Simulation summary

ZrHfCaSrO6 in F-43m, under 3 GPa pressure by HSE06@PBE → calculated smallest direct gap 5.415 eV
AlGa3In2N6 in Pm by DFT (PBE) → formation energy -0.35 eV/atom
TiYAl2O6 in P4/mmm by MACE-MPA-0 (machine-learned potential) → lowest optical phonon at the zone centre (negative if imaginary) -283.8 cm⁻¹
TiNiPr2O6 in Fm-3m by DFT (PBEsol) (remark: doubtful) → net magnetic moment 0.60 μB/atom